DFT results

DFT-LDA gives AgCrTe2 (R3m) (remark: doubtful: the moment doesn't fit the electron count, so bands are partly filled on this k-mesh) a largest spin moment on one atom of 3.517 μB.